Computed values

When Rb5SbS4Br2 (Amm2) is calculated with r2SCAN+rVV10, the volume is 37.0 Å³/atom. We ran r2SCAN shifted to the HSE06 gap on Tb2S3 (Pnma) (remark: 4f levels left out) and found that its calculated onset above band gap is 0.72 eV, its onset of direct absorption at 10 per μm is 2.79 eV, its direct absorption at 589 nm is 1.3 per μm and its efficiency of an ideal solar cell 0.5 μm thick by direct absorption is 14.2 %. When Y2Au3Al5 (Ibam) is calculated with r²SCAN, the states at the Fermi level per eV per atom of its element (Y 4d) is 0.71, the states at the Fermi level per eV per atom of its element (Au 5d) is 0.077 and the states at the Fermi level per eV per atom of its element (Al 3p) is 0.28. We ran HSE06 on CdOH (C2/m) and found that its calculated least direct gap is 2.83 eV and its calculated band gap with spin-orbit coupling is 0.99 eV. When PtSbSe (Pmn21) is calculated with r²SCAN, the shear modulus is 31.5 GPa, the Young's modulus is 86.1 GPa, the Poisson ratio is 0.37, the density is 9.69 g/cm³, the hydrostatic bulk modulus is 107 GPa and the universal anisotropy index is 0.30. When TiNbGe (P-62m) is calculated with r²SCAN, the permittivity at 633 nm (ε1) is -4.7 and the permittivity at 633 nm (ε2) is 31. We ran r2SCAN+SOC on LaPaN2Te (I4mm) and found that its valence spin splitting is 0.00 meV, its valence spin splitting coefficient α is 0.13 eV Å, its conduction spin splitting is 160 meV and its conduction spin splitting coefficient α is 0.53 eV Å. We ran r²SCAN on ScHf2NbN4 (P2/m) and found that its mean Bader charge (Sc) is 1.76 e, its mean Bader charge (Hf) is 2.15 e, its mean Bader charge (Nb) is 1.67 e and its mean Bader charge (N) is -1.94 e. We ran r²SCAN on Ti5Nb5Si6 (Amm2) and found that its interband ε2 (3 eV) is 15 and its interband ε2 (5 eV) is 9.8. We ran r2SCAN+U on Fr2TlCoF6 (Immm) and found that its nearest neighbours (Co–F) is 1.92 Å, its nearest neighbours (Tl–F) is 2.68 Å and its nearest neighbours (Fr–F) is 3.28 Å. When NdPmO2S (P3m1) is calculated with r²SCAN, the electron mass (in the ab plane) is 0.60 m_e and the electron mass (along c) is 0.84 m_e. When Y4RhTe2S (P2/m) is calculated with r2SCAN+rVV10, the states at the Fermi level is 0.56 per eV per atom. We ran r²SCAN on BaAg(SeO4)2 (P-1) and found that its electrons per atom (filled shells, Ag 4d) is 9.4, its band centre from the valence band top (filled shells, Ag 4d) is -2.50 eV, its electrons per atom (filled shells, Ba 5p) is 6.0, its band centre from the valence band top (filled shells, Ba 5p) is -10.84 eV, its electrons per atom (filled shells, Se 4p) is 1.4 and its band centre from the valence band top (filled shells, Se 4p) is -5.79 eV. We ran r2SCAN+rVV10 on Na2RaP2 (I4/mmm) and found that its electron density of states mass is 0.72 m_e, its effective density of conduction states at 300 K is 1.5e+19 per cm³, its distance to the next conduction band is 0.33 eV, its hole mass is 0.63 m_e, its hole density of states mass is 2.4 m_e and its effective density of valence states at 300 K is 9e+19 per cm³. When ordered Rb0.5Li0.5LuO2 (Cmcm) is calculated with r²SCAN, the energy of formation is -3.06 eV/atom. When Ra2CeIrO6 (Fm-3m) is calculated with r²SCAN, the absorption of a small sphere in water (400 to 700 nm) is 8.1 μm²/μm³ and the absorption of a small sphere in water (700 to 1350 nm) is 4.6 μm²/μm³. When Sr2FePdO6 (R-3) is calculated with r2SCAN+U, the states at the Fermi level is 0.45 per eV per atom. When MgMn3Pd12 (P4/mmm) is calculated with r²SCAN, the largest spin moment within a sphere is 4.19 μB. We ran r2SCAN+U+rVV10 on Rb2FeI4 (P21) and found that its elastic constant (C44) is 5.9 GPa, its elastic constant (C55) is 7.3 GPa, its elastic constant (C66) is 2.8 GPa, its elastic constant (C15) is -5.4 GPa, its elastic constant (C25) is 0.2 GPa and its elastic constant (C35) is 3.7 GPa. We ran r²SCAN on Yb2CuGe6 (C2/m) and found that its field gradient Vzz (Cu) is -2.05 ×10²¹ V/m², its field gradient's asymmetry (Cu) is 0.19, its quadrupole coupling size (Cu) is 10.9 MHz and its highest NQR line (Cu) is 5.49 MHz. When LaMg4Ni2 (P42/mnm) is calculated with r²SCAN, the interband ε2 (0.5 eV) is 110, the interband ε2 (0.75 eV) is 68, the interband ε2 (1 eV) is 49, the interband ε2 (1.25 eV) is 32, the interband ε2 (1.5 eV) is 24 and the interband ε2 (2 eV) is 16. We ran r²SCAN on FeCo14Zn (Amm2) and found that its net moment is 1.73 μB/atom. When 119Sn Mössbauer spectroscopy of AgScSnS3 (Pnma) is calculated with r²SCAN, the isomer shift against CaSnO3 or SnO2 (Sn) is 2.75 mm/s, the quadrupole splitting (Sn) is 1.34 mm/s, the field gradient Vzz (Sn) is -16.0 ×10²¹ V/m² and the field gradient's asymmetry (Sn) is 0.30. We ran r²SCAN on Mn3CoSi4 (R3) and found that its log moment slope with log volume is 1.20 and its hydrostatic bulk modulus is 184 GPa. When TlSrTeI (R3m) is calculated with r2SCAN+rVV10, the electrons per atom (filled shells, Tl 6s) is 1.9, the band centre from the valence band top (filled shells, Tl 6s) is -4.45 eV, the electrons per atom (filled shells, Tl 6p) is 1.1, the electrons per atom (filled shells, Te 5s) is 1.8, the band centre from the valence band top (filled shells, Te 5s) is -9.83 eV and the electrons per atom (filled shells, Te 5p) is 4.9. When La2NiRh3Sb4 (P-4m2) is calculated with r²SCAN, the colour CIELAB (L*) is 71, the colour CIELAB (a*) is 0.00, the colour CIELAB (b*) is 5 and the colour CIELAB (C*) is 5. We ran r²SCAN on NiPd6Cu (P4/mmm) and found that its field gradient Vzz (Ni) is 7.36 ×10²¹ V/m², its field gradient's asymmetry (Ni) is 0.00, its quadrupole coupling size (Ni) is 28.8 MHz, its highest NQR line (Ni) is 14.4 MHz, its field gradient Vzz (Cu) is 0.35 ×10²¹ V/m² and its field gradient's asymmetry (Cu) is 0.00. We ran r²SCAN on SrCe(AsO4)2 (I-4) and found that its nearest neighbours (As–O) is 1.70 Å, its nearest neighbours (Ce–O) is 2.37 Å and its nearest neighbours (Sr–O) is 2.51 Å. When ScTi5N6 (C2/m) is calculated with r²SCAN, the energy of formation is -1.98 eV/atom. We ran r2SCAN+rVV10 on RbPb2LaBr8 (P2/m) and found that its electrons per atom (filled shells, La 4f) is 0.2, its band centre from the valence band top (filled shells, La 4f) is -1.08 eV, its electrons per atom (filled shells, Br 4p) is 5.5 and its band centre from the valence band top (filled shells, Br 4p) is -1.41 eV. When K2ZrI6 (R-3) is calculated with r2SCAN+rVV10, the hole mass (in the ab plane) is 1.9 m_e and the hole mass (along c) is 0.50 m_e. We ran r2SCAN shifted to the HSE06 gap on Ca4Bi2O9 (P-3c1) and found that its onset of direct absorption at 1 per μm is 3.26 eV, its calculated onset above band gap is 0.12 eV, its onset of direct absorption at 10 per μm is 3.67 eV, its direct absorption at 589 nm is 0.00 per μm and its efficiency of an ideal solar cell 0.5 μm thick by direct absorption is 2.3 %.